Simulation summary

[PET-OMat-S (machine-learned potential)] rhombohedral Fe5Al2 (space group R-3m), neutral vacant aluminum site (Vac_Al), Fe-rich limit, 28-atom supercell: defect formation energy = 1.74 eV